r²SCAN+rVV10 gives a single Pt adatom on the Ag(111) surface a nearest-neighbour distance to Ag at the preferred adsorption site of 2.60 Å, a perpendicular height over the clean surface's highest atom, in the most favorable site of 1.89 Å, a Bader charge at the most stable site of -0.43 e and an unsigned Hirshfeld spin moment of the adatom in its ground-state adsorption site of 0.00 Bohr magnetons.
r²SCAN+rVV10 predicts that a single Ru adatom on Ag_1ML/Ru(0001) (pseudomorphic) (remark: the added element's arrangement is assumed) has a nearest-neighbour distance to Ag at the preferred adsorption site of 2.68 Å, a perpendicular height over the clean surface's highest atom, in the most favorable site of 2.13 Å, a Bader charge at the most stable site of 0.19 e, an unsigned Hirshfeld spin moment of the adatom in its ground-state adsorption site of 2.86 Bohr magnetons and a hcp versus fcc hollow energy difference, hcp minus fcc of 0.019 eV.
PBEsol gives a single Cu adatom on Pt(111) covered by one pseudomorphic Ag layer (remark: the added element's arrangement is assumed) a shortest adatom–Ag bond length at the saddle point of the hop with the lowest activation energy of 2.45 Å, an adatom height at the transition state of the easiest hop, relative to the clean surface's outermost atom of 1.90 Å, a Bader charge in the transition state (TS) of the easiest hop of 0.11 e and a magnitude of the adatom's Hirshfeld spin moment at the transition state of the lowest-barrier hop of 0.00 Bohr magnetons.
r²SCAN+rVV10 predicts that an isolated Ag adatom on one pseudomorphic Ag layer grown on W(110) (remark: the clean slab's structure differs between functionals; the added element's arrangement is assumed) has a shortest adatom–Ag bond length at the saddle point of the hop with the lowest activation energy of 2.65 Å, an adatom height at the transition state of the easiest hop, relative to the clean surface's outermost atom of 2.15 Å, a Bader charge in the transition state (TS) of the easiest hop of 0.00 e and a magnitude of the adatom's Hirshfeld spin moment at the transition state of the lowest-barrier hop of 0.00 Bohr magnetons.